tungsten molybdenum sulfide W2Mo3S10 (Cm), two-dimensional crystal, 1 ML by N12 (remark: doubtful: it includes the strain energy of another functional's geometry) → E_form -0.88 eV per atom
HgO (mercury(II) oxide) (P3221), phosphorus substitutional on oxygen, 1 out of 12 by r2SCAN+D3(BJ)-ATM → total magnetic moment per cell 1 μB, maximum local spin moment 0.365 μB